Calculated properties

Within LDA, the titanium antimonide Ti5Sb (Cmmm) (remark: doubtful: it includes the strain energy of another functional's geometry) is found to have a heat of formation of -0.25 eV per atom.
Within MVS, the (001) surface of CsAlSe2 (C2/c) (22.2 Å film) is found to have an ionization potential (IP) of 5.55 eV.
A neutral vacancy on the Zn sublattice in rock-salt ZnO (cell size N_atoms = 32) was studied in mBEEF, where its total magnetization of the cell equals 2 μ_B and its max. atomic spin moment m_s equals 0.140 μ_B.
Within PBEsol, the (10-10) surface of Mg2Co3Ga (P63/mmc) (8.4 Å film) is found to have a density of states within about 0.2 eV of the Fermi energy of 0.988 states/eV per atom, a spin polarization ratio near the Fermi energy of -50.18 % and a max. atomic spin moment m_s of 1.373 μ_B.
Within TASK, the molybdenum palladium nitride Mo3Pd2N (P4_132) is found to have a density of states within about 0.4 eV of the Fermi energy of 0.485 states/eV per atom.
Within PBEsol, a neutral Tl-on-Br antisite in TlCdAsBr6 (P312) (27-atom cell) is found to have an average outward relaxation of the first-neighbor shell around the defect of 0.270 Å and a largest displacement magnitude among host-lattice atoms of 1.184 Å.
Within PBEsol, a (11-20)-oriented surface of zinc bismuth oxide ZnBi2O6 (P-31m) (film 10.9 angstroms in thickness) is found to have a surface energy per unit area of 0.85 J m⁻².
Within HSE06, the (100) surface of VPd7 (I4/mmm) (3.9 Å film) (remark: doubtful: it includes the strain energy of another functional's geometry) is found to have a surface energy per unit area of 1.48 J m⁻².
ScPtGa (P-62m) was studied in optB86b-vdW (remark: doubtful: it includes the strain energy of another functional's geometry), where its heat of formation equals -1.08 eV per atom.
Within PBEsol, Ga2Al3PAs4 (R3m) is found to have a theoretical bandgap energy of 1.10 eV.
A (001)-oriented surface of Fe-Co compound Fe3Co2 (I4/mmm) (film 21.1 angstroms in thickness) was studied in EAM (force field), where its surface energy per unit area equals 1.81 J m⁻².
Neutral Ge on the S site (site 3 of 4) in KLaGeS4 (P2_1) (28-atom supercell, referenced to the pure elements) was studied in PBEsol, where its formation enthalpy equals 3.48 eV.
Within vdW-DF3-opt1, the (110) surface of MgCdTe2 (Pmn21) (11.9 Å film) is found to have an ionization potential (IP) of 5.75 eV.
Within r2SCAN, a (11-20)-oriented surface of GaAl4AsSb4 (R3m) (film 8.6 angstroms in thickness) is found to have a theoretical direct gap E_g,dir of 1.414 eV.
Within r2SCAN, Ge replacing As in Ni5SiAs (P4/mmm) (1 in every 4 substituted) is found to have an energy of substitution of 0.05 eV.
the Ce-Pd-In compound Ce2Pd2In (P4/mbm) was studied in PBEsol, where its cell volume per atom equals 22.2 Å³ per atom.